Computed values

formula; space group; system; functional; remark; result
AgTi2; I4/mmm; aluminum substitutional on titanium (Al(Ti)), 1 out of 18; PBEsol; -; average DOS within approximately ±0.4 eV of the Fermi level 0.760 states/eV per atom
Sn4Cu5Au; P1; -; LDA; -; average DOS within approximately ±0.4 eV of the Fermi level 0.309 states/eV per atom
Ru6NbTi; P4/mmm; neutral vacant ruthenium site (Va(Ru)) (next to 4 Nb and 8 Ru), 32 atoms/cell; r²SCAN+SOC; -; average DOS within approximately ±0.4 eV of the Fermi level 1.124 states/eV per atom
NbZn2Ga; P4/mmm; Ge substituting for Ga, 1 in 8; MS0; -; average DOS within approximately ±0.4 eV of the Fermi level 0.219 states/eV per atom
MoNb2ZrS8; P3m1; -; r2SCAN; -; "average DOS within approximately ±0.4 eV of the Fermi level 0.290 states/eV per atom; spin polarization near E_F -32.95 %; maximum site-projected spin moment 0.516 μB"
Y4Cd4Al3Ga; Imm2; -; BEEF-vdW; -; average DOS within approximately ±0.4 eV of the Fermi level 0.602 states/eV per atom
BiSn3Cu4Ni6; Cm; gallium substitutional on tin (Ga(Sn)) (8-fold site), 1 out of 9; r2SCAN; -; average DOS within approximately ±0.4 eV of the Fermi level 0.512 states/eV per atom
awaruite (FeNi3); -; aluminum substitutional on iron (Al(Fe)), 1 out of 8; r2SCAN; -; "average DOS within approximately ±0.4 eV of the Fermi level 0.584 states/eV per atom; spin polarization near E_F -52.21 %; M_tot per cell 37.74 μB; maximum site-projected spin moment 3.210 μB"
Ir2YLaP2O2; P4mm; sulfur substitutional on phosphorus (S(P)) (site 1 of 2), 1 out of 8; PBEsol; -; average DOS within approximately ±0.4 eV of the Fermi level 0.285 states/eV per atom
ScHfZr6; P-6m2; Mo substituting for Zr (site 1 of 2), 1 in 18; r²SCAN+SOC; -; average DOS within approximately ±0.4 eV of the Fermi level 0.930 states/eV per atom
Nb5ScHf2C8; Cmmm; pair in the far arrangement; HSE06; -; average DOS within approximately ±0.4 eV of the Fermi level 0.238 states/eV per atom
Cu3Ni2Co2; R3m; iron substitutional on nickel (Fe(Ni)) (site 1 of 2), 12.5% Fe doping; r²SCAN+rVV10; -; "average DOS within approximately ±0.4 eV of the Fermi level 0.690 states/eV per atom; spin polarization near E_F -55.80 %; M_tot per cell 21.56 μB; maximum site-projected spin moment 3.192 μB"
V2Zr3C5; C2/m; germanium substitutional on carbon (Ge(C)) (next to 3 V and 3 Zr), 1 out of 15; HSE06; -; average DOS within approximately ±0.4 eV of the Fermi level 0.183 states/eV per atom
MoSi2-type AlCr2; -; hafnium substitutional on chromium (Hf(Cr)), 1 out of 18; r²SCAN+rVV10; -; average DOS within approximately ±0.4 eV of the Fermi level 0.719 states/eV per atom
AuVTi2; P4_2/mmc; zirconium substitutional on titanium (Zr(Ti)), 1 out of 16; r2SCAN; -; average DOS within approximately ±0.4 eV of the Fermi level 0.964 states/eV per atom
Zn8Sc3Y; P3m1; neutral vacant zinc site (Va(Zn)) (site 2 of 4), 36 atoms/cell; TASK; -; average DOS within approximately ±0.4 eV of the Fermi level 0.584 states/eV per atom
YIrZn; P31m; -; PBEsol; -; average DOS within approximately ±0.4 eV of the Fermi level 0.475 states/eV per atom
Co2ZrY; P4/mmm; -; HISS; -; "average DOS within approximately ±0.4 eV of the Fermi level 0.431 states/eV per atom; spin polarization near E_F 24.73 %; maximum site-projected spin moment 1.678 μB"
SnPd3Mg2; C2/m; -; PBEsol; -; "average DOS within approximately ±0.4 eV of the Fermi level 0.363 states/eV per atom; G_Hill 39.08 GPa; Hill-averaged Young's modulus 105.9 GPa; Poisson's ratio (Voigt–Reuss–Hill average) 0.354; longitudinal sound speed in the polycrystalline material 4.560 km s⁻¹; S-wave velocity of the polycrystalline material 2.166 km s⁻¹"
ScAsTe; P4/nmm; -; PBEsol; -; average DOS within approximately ±0.4 eV of the Fermi level 0.316 states/eV per atom
Ru7Ba2O18; P-1; -; PBEsol; -; "average DOS within approximately ±0.4 eV of the Fermi level 0.628 states/eV per atom; maximum site-projected spin moment 0.000 μB; spin polarization near E_F -1.71 %"
Sn2GaPtBa; I4mm; -; PBEsol+SOC; -; average DOS within approximately ±0.4 eV of the Fermi level 0.362 states/eV per atom
Ga6Pd5NiHf6; P-6; middle dopant–dopant configuration; TM; -; average DOS within approximately ±0.4 eV of the Fermi level 0.431 states/eV per atom
AlIn2Sb3; Pmmn; -; LDA; -; average DOS within approximately ±0.4 eV of the Fermi level 0.351 states/eV per atom
Co2Ag3Cu2; Cm; neutral Ag-on-Co antisite (next to 5 Ag, 2 Co and 5 Cu), 35-atom cell; SCAN+rVV10; doubtful: the cells may be in different spin or electronic states, so their differences needn't come from the stated change; "average DOS within approximately ±0.4 eV of the Fermi level 0.349 states/eV per atom; spin polarization near E_F -23.09 %; M_tot per cell 16.82 μB; maximum site-projected spin moment 1.955 μB"
GaCo3Mg2; R-3m; neutral vacant cobalt site (Va(Co)), 24 atoms/cell; TM; -; "average DOS within approximately ±0.4 eV of the Fermi level 0.615 states/eV per atom; spin polarization near E_F -37.95 %; M_tot per cell 14.65 μB; maximum site-projected spin moment 1.530 μB"
SnPd6Cr; P4/mmm; neutral vacant tin site (Va(Sn)), 32 atoms/cell; BEEF-vdW; -; "average DOS within approximately ±0.4 eV of the Fermi level 1.062 states/eV per atom; spin polarization near E_F 37.38 %; M_tot per cell 12.12 μB; maximum site-projected spin moment 3.164 μB"
L12 InAg3; -; germanium substitutional on silver (Ge(Ag)), 1 out of 24; HSE06; -; average DOS within approximately ±0.4 eV of the Fermi level 0.265 states/eV per atom
AuCu4Si; C2/m; -; r2SCAN; -; average DOS within approximately ±0.4 eV of the Fermi level 0.325 states/eV per atom
TaMn2B4; Immm; P substituting for B (3-fold site), 1 in 20; r2SCAN; -; "average DOS within approximately ±0.4 eV of the Fermi level 0.286 states/eV per atom; spin polarization near E_F -15.65 %; M_tot per cell 22.45 μB; maximum site-projected spin moment 2.473 μB"
HoCu2In; Fm-3m; Mn substituting for Cu, 1 in 16; r2SCAN; doubtful: the cells may be in different spin or electronic states, so their differences needn't come from the stated change; "average DOS within approximately ±0.4 eV of the Fermi level 0.694 states/eV per atom; spin polarization near E_F -54.91 %"
tungsten diphosphide (WP2); Cmc2_1; tellurium substitutional on phosphorus (Te(P)) (4-fold site), 1 out of 24; HSE06; -; average DOS within approximately ±0.4 eV of the Fermi level 0.111 states/eV per atom